Computed values

compound & symmetry & method & result \\
\hline
Ac2H2TeSe & P-3m1 & r2SCAN meta-GGA & EFG V$_{zz}$ (Te) 7.66 ×10²¹ V/m²; EFG asymmetry parameter η at the Te site 0.00; EFG V$_{zz}$ (Se) 1.93 ×10²¹ V/m²; EFG asymmetry parameter η at the Se site 0.00 \\
C$_{12}$H$_{10}$O$_{2}$PbS$_{2}$ & P2$_{1}$/c & r2SCAN+rVV10 & EFG V$_{zz}$ (Pb) 15.3 ×10²¹ V/m²; EFG asymmetry parameter η at the Pb site 0.27; EFG V$_{zz}$ (O) 14.8 ×10²¹ V/m²; EFG asymmetry parameter η at the O site 0.95; O NQCC (absolute value) 9.15 MHz; frequency of the uppermost O NQR line 2.44 MHz \\
KSO$_{3}$Cl & Pnma & r2SCAN meta-GGA & EFG V$_{zz}$ (K) -1.28 ×10²¹ V/m²; EFG asymmetry parameter η at the K site 0.75; K NQCC (absolute value) 1.86 MHz; frequency of the uppermost K NQR line 1.02 MHz; EFG V$_{zz}$ (S) 7.09 ×10²¹ V/m²; EFG asymmetry parameter η at the S site 0.08 \\
pyrite-type PdS2 & Pa-3 & r2SCAN meta-GGA & EFG V$_{zz}$ (S) 15.2 ×10²¹ V/m²; EFG asymmetry parameter η at the S site 0.00; S NQCC (absolute value) 25.4 MHz; frequency of the uppermost S NQR line 12.7 MHz \\
RhSrAs & I4$_{1}$md & r2SCAN meta-GGA & EFG V$_{zz}$ (As) -1.73 ×10²¹ V/m²; EFG asymmetry parameter η at the As site 0.33; As NQCC (absolute value) 13.0 MHz; frequency of the uppermost As NQR line 6.61 MHz \\
SnIn$_{2}$TeO$_{8}$ & Cmmm & r2SCAN meta-GGA & EFG V$_{zz}$ (In) 7.95 ×10²¹ V/m²; EFG asymmetry parameter η at the In site 0.44; In NQCC (absolute value) 148 MHz; frequency of the uppermost In NQR line 24.3 MHz; EFG V$_{zz}$ (Sn) -20.3 ×10²¹ V/m²; EFG asymmetry parameter η at the Sn site 0.85 \\
InNaGeSe$_{4}$ & I$\bar{4}$ & r2SCAN+rVV10 & EFG V$_{zz}$ (Se) -30.0 ×10²¹ V/m²; EFG asymmetry parameter η at the Se site 0.86 \\
SrAg3Rh4O12 & Im-3 & r2SCAN meta-GGA & EFG V$_{zz}$ (Ag) 3.94 ×10²¹ V/m²; EFG asymmetry parameter η at the Ag site 0.52; EFG V$_{zz}$ (Sr) 0.00 ×10²¹ V/m²; EFG V$_{zz}$ (Rh) -2.07 ×10²¹ V/m²; EFG asymmetry parameter η at the Rh site 0.00; EFG V$_{zz}$ (O) -14.5 ×10²¹ V/m² \\
Ba3Rh4Si16 & I4/mmm & r2SCAN meta-GGA & EFG V$_{zz}$ (Rh) 4.09 ×10²¹ V/m²; EFG asymmetry parameter η at the Rh site 0.62 \\
ordered VMnFeGe$_{0.5}$Si$_{0.5}$ & P$\bar{4}$m2 & r2SCAN meta-GGA & EFG V$_{zz}$ (Ge) 0.12 ×10²¹ V/m²; EFG asymmetry parameter η at the Ge site 0.00; Ge NQCC (absolute value) 0.560 MHz; frequency of the uppermost Ge NQR line 0.093 MHz; EFG V$_{zz}$ (Si) -0.02 ×10²¹ V/m² \\
RuNi$_{2}$LaB & P4/mmm & r2SCAN meta-GGA & EFG V$_{zz}$ (B) -0.24 ×10²¹ V/m²; EFG asymmetry parameter η at the B site 0.00; B NQCC (absolute value) 0.239 MHz; frequency of the uppermost B NQR line 0.120 MHz \\
Ga$_{2}$Ca$_{3}$N$_{4}$ & C2/c & r2SCAN meta-GGA & EFG V$_{zz}$ (Ga) 3.38 ×10²¹ V/m²; EFG asymmetry parameter η at the Ga site 0.48; Ga NQCC (absolute value) 14.0 MHz; frequency of the uppermost Ga NQR line 7.26 MHz \\